Simulation summary

amorphous In-Ga-Zn oxide (In:Ga:Zn = 3:1:2), O atom (bonded to 3 In and 1 Ga; to 2 In and 1 Ga without the defect; 3.66 Å from the defect) at two interstitial H from a split H2 (charge 0; as one H on metal and a hydroxyl; the metals nearest to either H are Zn at 1.6 Å, Zn at 1.9 Å, Ga at 2.3 Å, Zn at 2.5 Å and In at 2.7 Å) | LAK on r2SCAN geometries (remark: such values missed their lab check; a learned potential made the glass; includes a lasting rearrangement of the glass; the sign means little, as η is near 1) | ¹⁷O NMR quadrupolar coupling parameter C_Q: -2.49 MHz
amorphous In-Ga-Zn-O (In:Ga:Zn = 1:1:2), O atom (bonded to 1 Ga and 2 Zn; 3.14 Å from the defect) (the higher in coupling of 2 such) at an O vacancy (charge 0; the missing O was bonded to 1 Ga and 3 Zn; nearest metals Ga at 1.4 Å, Zn at 1.7 Å, Zn at 1.7 Å, Zn at 2.3 Å and Zn at 3.3 Å) | DFT (r2SCAN) (remark: such values missed their lab check; a learned potential made the glass) | ¹⁷O NMR quadrupolar coupling parameter C_Q: 5.57 MHz | asymmetry parameter η of the electric field gradient tensor: 0.10
Ga-Zn-O in the amorphous phase (Ga:Zn at. ratio 1:2), O atom (bonded to 1 Ga and 2 Zn at 1.80 to 1.97 Å), defect-free quenched configuration #7 | HSE06 on r2SCAN geometries (remark: such values missed their lab check; a learned potential made the glass) | ¹⁷O NMR quadrupolar coupling parameter C_Q: 4.27 MHz
In-Ga-O in the amorphous phase (In:Ga at. ratio 3:1), O atom (bonded to 3 In and 1 Ga; 2.80 Å from the defect) at an O vacancy (charge 0; the missing O was bonded to 3 In and 1 Ga; nearest metals In at 1.5 Å, In at 2.4 Å, Ga at 2.5 Å, In at 2.6 Å and In at 2.8 Å) | HSE06 on r2SCAN geometries (remark: such values missed their lab check; a learned potential made the glass; it may ionize in a larger cell; includes a lasting rearrangement of the glass; the sign means little, as η is near 1) | ¹⁷O NMR quadrupolar coupling parameter C_Q: -2.83 MHz
amorphous In-Ga-Zn-O (In:Ga:Zn = 1:1:4), O atom (bonded to 3 Zn; 3.49 Å from the defect) at interstitial H (charge -1; as a hydroxyl; nearest metals Zn at 2.3 Å, Zn at 2.5 Å, Zn at 2.5 Å, Zn at 2.6 Å and Ga at 2.9 Å) | DFT (r2SCAN) (remark: such values missed their lab check; a learned potential made the glass; it may ionize in a larger cell; metals trap two of the electrons, and in HSE06 such forms are almost never as stable as charge +1; includes a lasting rearrangement of the glass) | ¹⁷O NMR quadrupolar coupling parameter C_Q: 5.02 MHz | asymmetry parameter η of the electric field gradient tensor: 0.49
Ga-Zn-O in the amorphous phase (Ga:Zn at. ratio 2:1), O atom (bonded to 2 Ga and 1 Zn; 3.49 Å from the defect) at an O vacancy (charge +2; the missing O was bonded to 3 Ga; nearest metals Ga at 2.7 Å, Ga at 2.7 Å, Ga at 3.3 Å, Zn at 3.3 Å and Ga at 3.3 Å) | LAK on r2SCAN geometries (remark: such values missed their lab check; a learned potential made the glass; the sign means little, as η is near 1) | ¹⁷O NMR quadrupolar coupling parameter C_Q: -4.62 MHz
Ga-Zn-O in the amorphous phase (Ga:Zn at. ratio 1:1), O atom (bonded to 2 Ga and 1 Zn; to 1 Ga and 2 Zn without the defect; 3.83 Å from the defect) at an O vacancy (charge +2; the missing O was bonded to 2 Ga and 1 Zn; nearest metals Ga at 2.0 Å, Ga at 2.1 Å, Zn at 2.1 Å, Ga at 2.2 Å and Ga at 3.2 Å) | DFT (r2SCAN) (remark: such values missed their lab check; a learned potential made the glass; includes a lasting rearrangement of the glass) | ¹⁷O NMR quadrupolar coupling parameter C_Q: 5.82 MHz | asymmetry parameter η of the electric field gradient tensor: 0.33
amorphous In-Ga-Zn-O (In:Ga:Zn = 1:3:6), O atom (bonded to 1 Ga and 3 Zn; 2.88 Å from the defect) at an O vacancy (charge +2; the missing O was bonded to 1 Ga and 3 Zn; nearest metals Zn at 2.3 Å, Zn at 2.5 Å, Zn at 2.6 Å, Ga at 2.8 Å and Zn at 3.2 Å) | DFT (r2SCAN) (remark: such values missed their lab check; a learned potential made the glass; includes a lasting rearrangement of the glass) | ¹⁷O NMR quadrupolar coupling parameter C_Q: -1.14 MHz | asymmetry parameter η of the electric field gradient tensor: 0.40
amorphous In-Ga-Zn oxide (In:Ga:Zn = 2:1:3), O atom (bonded to 2 In and 1 Zn at 1.98 to 2.15 Å), defect-free, quenched sample 4 | HSE06 on r2SCAN geometries (remark: such values missed their lab check; a learned potential made the glass) | ¹⁷O NMR quadrupolar coupling parameter C_Q: -3.86 MHz
amorphous Ga-Zn oxide (Ga:Zn = 5:1), O atom (bonded to 1 Ga and 2 Zn; 3.96 Å from the defect) at interstitial H (charge -1; as H on metal; nearest metals Ga at 1.5 Å, Ga at 2.4 Å, Ga at 2.6 Å, Ga at 3.0 Å and Ga at 3.1 Å) | DFT (r2SCAN) (remark: such values missed their lab check; a learned potential made the glass; usually not the lowest form at this charge) | ¹⁷O NMR quadrupolar coupling parameter C_Q: 4.78 MHz | asymmetry parameter η of the electric field gradient tensor: 0.59
amorphous In-Ga-Zn-O (In:Ga:Zn = 1:4:1), O atom (neighbours Ga at 1.92 Å (which has 4 O), Zn at 2.13 Å (4 O), In at 2.14 Å (6 O), In at 2.16 Å (5 O); 3.77 Å from the defect) at an O vacancy holding two H (charge 0; as two H on metals; the missing O was bonded to 2 Ga and 1 Zn; nearest metals Ga at 1.8 Å, Ga at 2.4 Å, Zn at 2.6 Å, Ga at 3.0 Å and Ga at 3.6 Å) | HSE06 on r2SCAN geometries (remark: such values missed their lab check; a learned potential made the glass; includes a lasting rearrangement of the glass) | ¹⁷O NMR quadrupolar coupling parameter C_Q: 2.80 MHz | asymmetry parameter η of the electric field gradient tensor: 0.13
amorphous In-Ga-Zn oxide (In:Ga:Zn = 3:2:1), O atom (bonded to 4 In at 2.09 to 2.25 Å), defect-free, quenched sample 6 | HSE06 on r2SCAN geometries (remark: such values missed their lab check; a learned potential made the glass) | ¹⁷O NMR quadrupolar coupling parameter C_Q: -1.65 MHz
In-Zn-O in the amorphous phase (In:Zn at. ratio 2:1), O atom (bonded to 4 In; 3.71 Å from the defect) at an O vacancy holding one H (charge +1; as H on metal; the missing O was bonded to 2 In and 2 Zn; nearest metals Zn at 1.8 Å, Zn at 2.0 Å, In at 2.1 Å, In at 3.0 Å and In at 3.7 Å) | HSE06 on r2SCAN geometries (remark: such values missed their lab check; a learned potential made the glass; includes a lasting rearrangement of the glass) | ¹⁷O NMR quadrupolar coupling parameter C_Q: 3.41 MHz
In-Ga-O in the amorphous phase (In:Ga at. ratio 2:1), O atom (bonded to 1 In and 2 Ga; 3.65 Å from the defect) at an O vacancy holding one H (charge -1; as H on metal; the missing O was bonded to 1 In and 2 Ga; nearest metals Ga at 1.8 Å, Ga at 2.0 Å, In at 2.4 Å, Ga at 2.8 Å and In at 3.1 Å) | HSE06 on r2SCAN geometries (remark: such values missed their lab check; a learned potential made the glass; it may ionize in a larger cell; metals trap two of the electrons, and in HSE06 such forms are almost never as stable as charge +1) | ¹⁷O NMR quadrupolar coupling parameter C_Q: 6.77 MHz
amorphous In2O3, O atom (bonded to 3 In; 2.85 Å from the defect) at interstitial H (charge -1; as a hydroxyl; nearest metals In at 2.7 Å, In at 2.8 Å, In at 2.9 Å, In at 3.2 Å and In at 3.7 Å) | DFT (r2SCAN) (remark: such values missed their lab check; a learned potential made the glass; metals trap two of the electrons, and in HSE06 such forms are almost never as stable as charge +1) | ¹⁷O NMR quadrupolar coupling parameter C_Q: 4.66 MHz | asymmetry parameter η of the electric field gradient tensor: 0.45
In-Ga-O in the amorphous phase (In:Ga at. ratio 1:2), O atom (bonded to 2 In and 1 Ga; 2.90 Å from the defect) at interstitial H (charge +1; as a hydroxyl; nearest metals Ga at 2.2 Å, Ga at 2.4 Å, Ga at 2.5 Å, In at 2.9 Å and Ga at 3.3 Å) | LAK on r2SCAN geometries (remark: such values missed their lab check; a learned potential made the glass) | ¹⁷O NMR quadrupolar coupling parameter C_Q: 5.57 MHz
amorphous In-Ga-Zn-O (In:Ga:Zn = 1:3:2), O atom (bonded to 1 In, 2 Ga and 2 Zn; to 1 In, 1 Ga and 2 Zn without the defect; 2.32 Å from the defect) at an O vacancy (charge +2; the missing O was bonded to 2 Ga and 1 Zn; nearest metals Ga at 2.0 Å, Zn at 2.2 Å, Ga at 2.2 Å, Ga at 2.9 Å and Ga at 2.9 Å) | HSE06 on r2SCAN geometries (remark: such values missed their lab check; a learned potential made the glass) | ¹⁷O NMR quadrupolar coupling parameter C_Q: -1.08 MHz
amorphous In-Ga-Zn-O (In:Ga:Zn = 1:2:1), O atom (bonded to 1 In and 2 Ga; 3.38 Å from the defect) at an O vacancy with one H 3.3 Å away (charge -1; as H on metal; the missing O was bonded to 2 Ga and 1 Zn; the metals nearest to the vacant site are In at 1.5 Å, Ga at 1.8 Å, Zn at 2.1 Å, In at 3.2 Å and Ga at 3.3 Å) | DFT (r2SCAN) (remark: such values missed their lab check; a learned potential made the glass; metals trap two of the electrons, and in HSE06 such forms are almost never as stable as charge +1) | ¹⁷O NMR quadrupolar coupling parameter C_Q: 5.22 MHz | asymmetry parameter η of the electric field gradient tensor: 0.65
amorphous In-Ga-Zn-O (In:Ga:Zn = 3:1:1), O atom (bonded to 2 In and 1 Zn; 3.18 Å from the defect) at interstitial H (charge +1; as a hydroxyl; nearest metals In at 2.6 Å, In at 2.6 Å, In at 2.6 Å, Ga at 2.7 Å and In at 2.8 Å) | LAK on r2SCAN geometries (remark: such values missed their lab check; a learned potential made the glass; includes a lasting rearrangement of the glass) | ¹⁷O NMR quadrupolar coupling parameter C_Q: 4.69 MHz
In-Zn-O in the amorphous phase (In:Zn at. ratio 1:2), O atom (bonded to 1 In and 3 Zn; 2.82 Å from the defect) at an O vacancy holding one H (charge +1; as H on metal; the missing O was bonded to 2 In and 1 Zn; nearest metals Zn at 1.8 Å, In at 2.0 Å, In at 2.3 Å, In at 3.2 Å and Zn at 3.5 Å) | HSE06 on r2SCAN geometries (remark: such values missed their lab check; a learned potential made the glass) | ¹⁷O NMR quadrupolar coupling parameter C_Q: -1.22 MHz
In-Ga-O in the amorphous phase (In:Ga at. ratio 1:1), O atom (bonded to 1 In and 2 Ga; 2.91 Å from the defect) at an O vacancy with one H 2.1 Å away (charge -1; as H on metal; the missing O was bonded to 3 Ga; the metals nearest to the vacant site are Ga at 1.7 Å, In at 1.7 Å, Ga at 2.7 Å, Ga at 3.3 Å and Ga at 3.4 Å) | LAK on r2SCAN geometries (remark: such values missed their lab check; a learned potential made the glass; metals trap two of the electrons, and in HSE06 such forms are almost never as stable as charge +1; includes a lasting rearrangement of the glass) | ¹⁷O NMR quadrupolar coupling parameter C_Q: 5.22 MHz
amorphous In-Ga-Zn-O (In:Ga:Zn = 2:1:1), O atom (bonded to 2 Ga and 2 Zn; 3.63 Å from the defect) at interstitial H (charge +1; as a hydroxyl; nearest metals Ga at 2.4 Å, Ga at 2.6 Å, Ga at 2.8 Å, In at 3.1 Å and Zn at 3.1 Å) | HSE06 on r2SCAN geometries (remark: such values missed their lab check; a learned potential made the glass) | ¹⁷O NMR quadrupolar coupling parameter C_Q: -3.25 MHz
In-Zn-O in the amorphous phase (In:Zn at. ratio 1:5), O atom (bonded to 4 Zn at 1.93 to 2.28 Å), defect-free quenched configuration #4 | HSE06 on r2SCAN geometries (remark: such values missed their lab check; a learned potential made the glass) | ¹⁷O NMR quadrupolar coupling parameter C_Q: 0.93 MHz
Ga2O3 (amorphous), O atom (bonded to 3 Ga; 2.65 Å from the defect) at an O vacancy with one H 2.6 Å away (charge -1; as H on metal; the missing O was bonded to 4 Ga; the metals nearest to the vacant site are Ga at 1.5 Å, Ga at 1.8 Å, Ga at 2.3 Å, Ga at 2.3 Å and Ga at 3.3 Å) | HSE06 on r2SCAN geometries (remark: such values missed their lab check; a learned potential made the glass; metals trap two of the electrons) | ¹⁷O NMR quadrupolar coupling parameter C_Q: -4.00 MHz
In-Zn-O in the amorphous phase (In:Zn at. ratio 1:1), O atom (bonded to 3 In at 2.09 to 2.17 Å), defect-free quenched configuration #5 | HSE06 on r2SCAN geometries (remark: such values missed their lab check; a learned potential made the glass) | ¹⁷O NMR quadrupolar coupling parameter C_Q: -3.87 MHz
amorphous In-Ga-Zn-O (In:Ga:Zn = 2:1:2), O atom (bonded to 2 In, 1 Ga and 1 Zn; 2.91 Å from the defect) at interstitial H (charge +1; as a hydroxyl; nearest metals Zn at 2.5 Å, In at 2.6 Å, In at 2.7 Å, Zn at 2.9 Å and In at 3.1 Å) | HSE06 on r2SCAN geometries (remark: such values missed their lab check; a learned potential made the glass) | ¹⁷O NMR quadrupolar coupling parameter C_Q: -2.84 MHz
amorphous In-Zn oxide (In:Zn = 5:1), O atom (bonded to 4 In; 3.43 Å from the defect) at interstitial H (charge -1; as a hydroxyl; nearest metals Zn at 2.2 Å, In at 2.3 Å, In at 2.6 Å, In at 2.8 Å and In at 3.4 Å) | DFT (r2SCAN) (remark: such values missed their lab check; a learned potential made the glass; it may ionize in a larger cell; metals trap two of the electrons, and in HSE06 such forms are almost never as stable as charge +1; the sign means little, as η is near 1) | ¹⁷O NMR quadrupolar coupling parameter C_Q: -1.51 MHz | asymmetry parameter η of the electric field gradient tensor: 0.94
In-Zn-O in the amorphous phase (In:Zn at. ratio 1:3), O atom (of a hydroxyl; neighbours Zn at 2.01 Å (which has 4 O), In at 2.10 Å (5 O), In at 2.54 Å (6 O); H at 0.997 Å; 1.0 Å from the defect) at interstitial H (charge +1; as a hydroxyl; nearest metals Zn at 2.3 Å, Zn at 2.5 Å, In at 2.8 Å, In at 2.8 Å and In at 3.0 Å) | HSE06 on r2SCAN geometries (remark: such values missed their lab check; a learned potential made the glass; includes a lasting rearrangement of the glass) | ¹⁷O NMR quadrupolar coupling parameter C_Q: -4.58 MHz | asymmetry parameter η of the electric field gradient tensor: 0.51
amorphous In-Ga-Zn-O (In:Ga:Zn = 4:1:1), O atom (bonded to 1 In, 1 Ga and 2 Zn; 2.53 Å from the defect) at interstitial H (charge -1; as H on metal; nearest metals Ga at 1.6 Å, Zn at 1.8 Å, In at 2.5 Å, Zn at 2.7 Å and Ga at 3.1 Å) | LAK on r2SCAN geometries (remark: such values missed their lab check; a learned potential made the glass; usually not the lowest form at this charge; includes a lasting rearrangement of the glass) | ¹⁷O NMR quadrupolar coupling parameter C_Q: -3.36 MHz
Ga-Zn-O in the amorphous phase (Ga:Zn at. ratio 1:5), O atom (bonded to 4 Zn; 4.00 Å from the defect) at interstitial H (charge +1; as a hydroxyl; nearest metals Zn at 2.4 Å, Ga at 2.5 Å, Zn at 2.6 Å, Zn at 2.6 Å and Zn at 2.8 Å) | HSE06 on r2SCAN geometries (remark: such values missed their lab check; a learned potential made the glass; includes a lasting rearrangement of the glass) | ¹⁷O NMR quadrupolar coupling parameter C_Q: -1.88 MHz
amorphous In-Ga-Zn-O (In:Ga:Zn = 2:3:1), O atom (bonded to 2 In and 2 Zn; 3.61 Å from the defect) at interstitial H (charge -1; as a hydroxyl; nearest metals Ga at 2.3 Å, Ga at 2.4 Å, In at 2.7 Å, In at 2.8 Å and In at 3.0 Å) | DFT (r2SCAN) (remark: such values missed their lab check; a learned potential made the glass; metals trap two of the electrons, and in HSE06 such forms are almost never as stable as charge +1; includes a lasting rearrangement of the glass) | ¹⁷O NMR quadrupolar coupling parameter C_Q: -2.48 MHz | asymmetry parameter η of the electric field gradient tensor: 0.81
amorphous In-Ga-Zn oxide (In:Ga:Zn = 5:1:6), O atom (bonded to 1 In and 2 Zn; to 2 In and 2 Zn without the defect; 3.64 Å from the defect) at an O vacancy holding one H (charge -1; as H on metal; the missing O was bonded to 3 In and 1 Zn; nearest metals Zn at 1.7 Å, In at 1.9 Å, In at 2.7 Å, Zn at 3.1 Å and In at 3.2 Å) | DFT (r2SCAN) (remark: such values missed their lab check; a learned potential made the glass; metals trap two of the electrons, and in HSE06 such forms are almost never as stable as charge +1) | ¹⁷O NMR quadrupolar coupling parameter C_Q: 4.07 MHz | asymmetry parameter η of the electric field gradient tensor: 0.59